Computed values

DFT-HSE06 run on alpha-Al2O3 (R-3c), Sc on Al's site (remark: this charge state isn't settled) finished: Sc–O nearest-neighbour bond length for charge 0 = 1.97 Å, off-centre displacement of the Sc atom at charge 0 = 0.10 Å, Sc–O nearest-neighbour bond length for charge -1 = 2.03 Å, off-centre displacement of the Sc atom at charge -1 = 0.13 Å
DFT-HSE06 run on o-HfO₂ (Pca2₁, #29), Hf-site Sc finished: Sc–O nearest-neighbour bond length for charge +1 = 1.99 Å, off-centre displacement of the Sc atom at charge +1 = 0.29 Å, Sc–O nearest-neighbour bond length for charge -1 = 2.05 Å, off-centre displacement of the Sc atom at charge -1 = 0.03 Å
DD-RSH-CAM run on α-Ga2O3 (R-3c), Sc on Ga's site (remark: this charge state isn't settled) finished: Sc–O nearest-neighbour bond length for charge +2 = 1.94 Å, off-centre displacement of the Sc atom at charge +2 = 0.23 Å, Sc–O nearest-neighbour bond length for charge 0 = 2.01 Å, off-centre displacement of the Sc atom at charge 0 = 0.03 Å